Calculated properties

## wolframite indium tantalate, nickel on the indium site, sublattice concentration 1/4
optB88-vdW results
net spin magnetisation per cell: 1 μB
highest spin moment of any atom: 0.846 μB

## bismuth oxyselenide (Bi2O2Se) (I4/mmm), cobalt on the bismuth site, sublattice concentration 1/10
PBEsol+SOC results
net spin magnetisation per cell: 1.994 μB
highest spin moment of any atom: 1.495 μB
maximum absolute m_orb over all atomic sites: 0.027 μB

## CoOsF6 (R-3), gold on the cobalt site, sublattice concentration 1/4
DFT-r2SCAN results
remark: doubtful: two programs disagree under PBEsol
net spin magnetisation per cell: 18 μB

## Sc2S2Se (Immm), titanium on the scandium site, sublattice concentration 1/18
DFT-PBEsol results
remark: doubtful: the cell isn't fully relaxed
net spin magnetisation per cell: 0.254 μB
highest spin moment of any atom: 0.136 μB

## ferroelectric LN, zirconium on the lithium site, sublattice concentration 1/8
r2SCAN+D3(BJ)-ATM results
remark: doubtful: the moment doesn't fit the electron count, so bands are partly filled on this k-mesh
net spin magnetisation per cell: 1.741 μB
highest spin moment of any atom: 0.181 μB

## calcium iodide (CaI2) (R-3m), sulfur on the iodine site, sublattice concentration 1/24
rVV10 results
net spin magnetisation per cell: 1 μB

## Ba2ZrTiO6 (P4mm), Sb substituting for Ti, 1 in 4
PBEsol+SOC results
remark: doubtful: the moment doesn't fit the electron count, so bands are partly filled on this k-mesh
net spin magnetisation per cell: 0.734 μB
highest spin moment of any atom: 0.405 μB
maximum absolute m_orb over all atomic sites: 0.014 μB

## Na2BaMgP2O8 (P-3), nitrogen on the oxygen site (5-fold site), sublattice concentration 1/24
vdW-DF-C09 results
net spin magnetisation per cell: 1 μB
highest spin moment of any atom: 0.762 μB

## TiFeTe (F-43m), Cl substituting for Te, 1 in 16
SCAN+rVV10 results
net spin magnetisation per cell: 1 μB
highest spin moment of any atom: 0.118 μB

## Ni7Ag2 (P-31m), neutral vacant nickel site (next to 6 Ag and 6 Ni), 27 atoms/cell
rVV10 results
remark: doubtful
net spin magnetisation per cell: 11.29 μB

## IrCoPbO6 (P312), neutral vacant oxygen site, 27 atoms/cell
DFT-r2SCAN results
remark: doubtful: the cells may be in different spin or electronic states, so their differences needn't come from the stated change
net spin magnetisation per cell: 5.614 μB

## La2W2O9 (P-1), P substituting for O (site 7 of 9), 1 in 18
DFT-r2SCAN results
net spin magnetisation per cell: 1 μB
highest spin moment of any atom: 0.445 μB

## BaCu3O4 (Cmmm), gadolinium on the barium site, sublattice concentration 1/4
DFT-r2SCAN results
remark: doubtful
net spin magnetisation per cell: 11.09 μB

## AgCrO3F (C2/m), phosphorus on the oxygen site (1-fold site), sublattice concentration 1/12
DD-RSH-CAM results
net spin magnetisation per cell: 1 μB

## InAl3P2As2 (R3m), Si substituting for P (next to 1 Al and 3 In), 1 in 8
DFT-r2SCAN results
remark: doubtful: the moment doesn't fit the electron count, so bands are partly filled on this k-mesh
net spin magnetisation per cell: 0.556 μB
highest spin moment of any atom: 0.126 μB

## Cd3Zn4S7 (Cm), neutral Zn vacancy (site 2 of 4), 28-atom cell
DFT-r2SCAN results
remark: doubtful: the moment doesn't fit the electron count, so bands are partly filled on this k-mesh
net spin magnetisation per cell: 0.998 μB
highest spin moment of any atom: 0.217 μB

## GeClBr (Pmn21), Au substituting for Ge, 1 in 8
DFT (LDA) results
remark: doubtful
net spin magnetisation per cell: 0.000 μB
highest spin moment of any atom: 0.000 μB

## Cd3STe2 (P3m1), bismuth on the sulfur site, sublattice concentration 1/4
MS1 results
remark: doubtful: the moment doesn't fit the electron count, so bands are partly filled on this k-mesh
net spin magnetisation per cell: 0.798 μB
highest spin moment of any atom: 0.188 μB

## zinc-blende ZnSe, nickel on the zinc site, doped with 12.5% nickel
DFT-PBEsol results
remark: doubtful: the moment doesn't fit the electron count, so bands are partly filled on this k-mesh
net spin magnetisation per cell: 1.844 μB
highest spin moment of any atom: 1.084 μB

## chalcopyrite silver aluminium sulfide, rhodium on the silver site, sublattice concentration 1/10
DFT-PBEsol results
net spin magnetisation per cell: 2 μB
highest spin moment of any atom: 1.130 μB

## Cd3SSe2 (P63mc), neutral cadmium self-interstitial, 48 atoms/cell
DFT (LDA) results
net spin magnetisation per cell: 0.032 μB
highest spin moment of any atom: 0.005 μB

## HfVF6 (Fm-3m), chlorine on the fluorine site, doped with 16.7% chlorine
DFT-PBEsol results
net spin magnetisation per cell: 3 μB
highest spin moment of any atom: 2.303 μB

## RbK2SbBr6 (R3), neutral vacant potassium site (site 1 of 2), 40 atoms/cell
DFT-PBEsol results
remark: doubtful: the moment doesn't fit the electron count, so bands are partly filled on this k-mesh
net spin magnetisation per cell: 0.786 μB
highest spin moment of any atom: 0.040 μB

## NiIn2GeO6 (R3), neutral nickel antisite on the germanium site, 40 atoms/cell
EV93 results
net spin magnetisation per cell: 7.996 μB
highest spin moment of any atom: 1.612 μB

## Sc2In3GaN6 (C2/m), neutral vacant indium site (site 2 of 2), 36 atoms/cell
DFT-r2SCAN results
net spin magnetisation per cell: 3 μB
highest spin moment of any atom: 0.310 μB

## orthorhombic perovskite zinc metagermanate, boron on the germanium site, doped with 12.5% boron
DFT-PBEsol results
net spin magnetisation per cell: 1 μB
highest spin moment of any atom: 0.385 μB

## Cd6Zn2S2AsSe5 (P3m1), far pair
r2SCAN+D4 results
remark: doubtful: the moment doesn't fit the electron count, so bands are partly filled on this k-mesh
net spin magnetisation per cell: 1.556 μB
highest spin moment of any atom: 0.281 μB

## ilmenite-type magnesium metatitanate, cadmium on the titanium site, doped with 25% cadmium
DFT-PBEsol results
net spin magnetisation per cell: 2 μB
highest spin moment of any atom: 0.435 μB

## epsilon-titanium monoxide, nickel on the titanium site (6-fold site), sublattice concentration 1/18
HSE12s results
net spin magnetisation per cell: 1.881 μB
highest spin moment of any atom: 1.319 μB

## Ac2FeN3 (Immm), ruthenium on the iron site, sublattice concentration 1/6
DFT-r2SCAN results
net spin magnetisation per cell: 2 μB
highest spin moment of any atom: 2.483 μB

## NaSrAs (F-43m), neutral lithium interstitial, 24 atoms/cell
DFT-HSE06 results
remark: doubtful
net spin magnetisation per cell: 0.500 μB
highest spin moment of any atom: 0.011 μB

## In3GaN4 (P-4m2), neutral vacant indium site (site 2 of 2), 32 atoms/cell
DFT-PBEsol results
remark: doubtful: the moment doesn't fit the electron count, so bands are partly filled on this k-mesh
net spin magnetisation per cell: 1.8 μB
highest spin moment of any atom: 0.384 μB